First-principles data

Task: estimate the DFT-PBE result for Fe₂Co₃Mn₃ in Pmmm, #47 (remark: doubtful).
Answer: volume 10.8 Å³ per atom

Q: What does DFT-PBEsol give for the (110) face of AlCu in P4/mmm, #123 (6.0 Å slab)?
A: The surface energy is 1.36 J/m².

Q: What does DFT-PBEsol give for an atomically thin sheet of CdMnCl₄?
A: The largest spin moment on one atom is 4.430 μB.

Task: estimate the DFT-PBEsol result for the (010) surface of Zr4CN in Cmmm (3.8 Å film).
Answer: density of states within about 0.2 eV of the Fermi level 0.976 states/eV per atom

Q: What does PBE+D3(BJ) give for a selenium dopant on a sulfur site (next to 3 Hf) in HfSnS₄ in P3̄m1, #164 (1 out of 16)?
A: The calculated widest gap near the Fermi level is 0.820 eV and the calculated gap between filled and empty levels is 0.820 eV.

Task: estimate the DFT-r2SCAN result for a neutral iridium antisite on the aluminum site in Ir₃Al in Pm3̄m, #221 (Ir-rich case, periodic cell with 32 atoms).
Answer: defect formation energy -0.69 eV

Q: What does DFT-PBE give for the (0001) face of A-type Lu₂O₃ in P3̄m1, #164 (5.8 Å slab)?
A: The ionization potential is 6.62 eV.

Q: What does DFT-r2SCAN give for a neutral germanium self-interstitial in Sn₂GeSi₉ in P31m, #157 (periodic cell with 36 atoms)?
A: The largest shift of a host atom is 0.094 Å.

Q: What does PET-OMat-S (machine-learned potential) give for Ni₃Sn₂Sb₂ in C2/m, #12 (remark: without LO-TO splitting)?
A: The top optical phonon is 234 cm⁻¹.

Q: What does RPBE give for the (001) face of rock-salt HfN in Fm3̄m, #225 (11.3 Å slab)?
A: The work function is 2.15 eV.
When HfN (Fm-3m) is measured, the work function is 3.7 eV.

Task: estimate the DFT (LDA) result for a zirconium dopant on a hafnium site in HfTa₂C₃ in I4/mmm, #139 (20% Zr doping).
Answer: density of states within about 0.4 eV of the Fermi level 0.296 states/eV per atom

Task: estimate the SevenNet-0 (machine-learned potential) result for a neutral tin vacancy (site 1 of 3) in HfSn₃O₈ in Pmmm, #47 (pure-element reservoirs, 24-atom supercell).
Answer: defect formation energy 11.62 eV

Task: estimate the DFT-PBE result for a chlorine dopant on a carbon site (site 3 of 3) in Hf₂Zr₂C₃ in R3m, #160 (8.33% Cl doping).
Answer: density of states within about 0.4 eV of the Fermi level 0.449 states/eV per atom

Task: estimate the WC result for the (100) surface of SnGeO4 in Cmmm (9.7 Å film).
Answer: calculated smallest direct gap 0.327 eV

Q: What does DFT-PBEsol give for the (010) face of SiGe₂N₄ in P2₁/m, #11 (6.0 Å slab)?
A: The calculated smallest direct gap is 1.379 eV.

Task: estimate the DFT-PBE result for the (112̄0) face of Nb₂CN in P3m1, #156 (8.3 Å slab).
Answer: mean distance to the nearest neighbour 2.017 Å, distance between the film's outermost nuclei 6.759 Å and shortest distance between two atoms 1.972 Å